Computed values

crystal; space group; case; method; remark; change in relaxed work of separation per H atom (bulk-to-surface segregation energy, negative if embrittling) [eV]; change in relaxed work of separation ΔW_sep/W_sep,0 relative to the pure crystal [%]; relaxed work of separation W_sep (both surfaces combined) [J m-2]
HfO2; P21/c; cleavage through a sheet of interstitial H in the (-111) plane, baddeleyite structure, axes a < b < c, β = 100°, 4.57 H per nm² or 2 per primitive cell of the plane, neutral cell, cut between atomic planes 0.67 Å apart, with O outermost on both sides; HSE06 on r²SCAN geometries; not checked against measurements; -0.94; -29.8; 1.616